{"formula": "alpha-quartz silica", "sg": "P3₂21", "case": "phosphorus–hafnium complex (P_Si–Hf_Si), charge +1, atom: P with 4 O at 1.51 to 1.54 Å, part of the defect", "xc": "HSE06 ΔSCF on r²SCAN geometries", "remark": "such values missed their lab check, which had only other elements", "core-level P 2p binding-energy shift (relative to P on Si's site at charge +1) [eV]": -0.38}